When KVHFCl2 in Pmmm is calculated with optB88-vdW (remark: doubtful: it includes the strain energy of another functional's geometry), the formation energy is -1.82 eV per atom.
We ran r2SCAN-L on FeNi2Al4 in I4/mmm and found that its formation energy is -0.51 eV per atom.
When CaCuAs in P-62m is calculated with r2SCAN, the formation energy is -0.84 eV per atom.
When IrNi6Cu5 in Immm is calculated with PBEsol, the formation energy is 0.05 eV per atom.